DFT results

FeRhSe2 (space group P-4m2) / r2SCAN+rVV10 / elastic constant (C11) 102 GPa / elastic constant (C12) 54.5 GPa / elastic constant (C13) 20.6 GPa / elastic constant (C33) 40.8 GPa / elastic constant (C44) 13.8 GPa / elastic constant (C66) 55.4 GPa
Hf2ZrIr3 (space group Cmmm) / DFT-r2SCAN / wavelength (dip in reflectance) 460 nm / reflectance (dip in reflectance) 41 %
CdZnMnTe3 (space group Imm2) / r2SCAN+rVV10 / hole mass (along b) 0.74 m_e / hole mass (along c) 0.88 m_e / hole mass (along a) 1.1 m_e
TeOF2 (space group P21) / DFT-r2SCAN / bulk modulus 21 GPa
Mn2Ga (space group Pnma) / DFT-r2SCAN (remark: metallic, and in good metals electrons carry most of the heat) / bulk over shear modulus 1.44 / longitudinal sound speed 4.63 km/s / transverse sound speed 2.78 km/s / mean sound speed 3.07 km/s / Debye temperature 376 K / minimum lattice thermal conductivity 0.96 W/(m K)
Ti2RhPd (space group I4/mmm) / DFT-r2SCAN / interband ε2 (3 eV) 17 / interband ε2 (5 eV) 12
Sr6IrCu (space group C2/m) / r2SCAN+rVV10 / states at the Fermi level per eV per atom of its element (Sr 4d) 0.57 / states at the Fermi level per eV per atom of its element (Ir 5d) 0.14 / states at the Fermi level per eV per atom of its element (Cu 3d) 0.026
TiSnO4 (space group Cm) / DFT-r2SCAN / electron density of states mass 1.4 m_e / effective density of conduction states at 300 K 4.3e+19 per cm³ / distance to the next conduction band 0.47 eV / hole mass 1.7 m_e / hole density of states mass 1.7 m_e / effective density of valence states at 300 K 5.5e+19 per cm³
ScMg3 (space group Pm-3m) / DFT-r2SCAN / formation energy -0.03 eV per atom
Sc4CoSn (space group C2/c) / DFT-r2SCAN / sizes of spin moments (with spin-orbit coupling, Sc) 0.13 μB / sizes of spin moments (with spin-orbit coupling, Co) 0.43 μB
DyNi2P2 (space group I4/mmm) / DFT-r2SCAN / bulk modulus 160 GPa
VFe5Al4 (space group P4/mmm) / DFT-r2SCAN / bulk modulus 160 GPa
NiPdTe (space group Pnma) / DFT-r2SCAN / unscreened plasma energy of free electrons 3.65 eV / least unscreened plasma energy over polarisations 3.18 eV / plasmonic quality −ε1/ε2 at 633 nm 0.28 / sunlight absorbed by an opaque piece 42 % / daylight through a 10 nm film 32 % / mean interband ε2 from 800 to 2500 nm 37
Pt8Ga2Si (space group C2/m) / DFT-r2SCAN / interband ε2 (0.5 eV) 84 / interband ε2 (0.75 eV) 58 / interband ε2 (1 eV) 50 / interband ε2 (1.25 eV) 35 / interband ε2 (1.5 eV) 30 / interband ε2 (2 eV) 23
Ca5SnSe6 (space group C2/m), 119Sn Mössbauer spectrum / r2SCAN+rVV10 / isomer shift against CaSnO3 or SnO2 (Sn) 4.04 mm/s / quadrupole splitting (Sn) -0.03 mm/s / field gradient Vzz (Sn) 0.34 ×10²¹ V/m² / field gradient's asymmetry (Sn) 0.13
CaSnTeO6 (space group P312) / DFT-HSE06 / calculated least direct gap 4.85 eV / calculated band gap with spin-orbit coupling 4.58 eV / calculated least direct gap with spin-orbit coupling 4.85 eV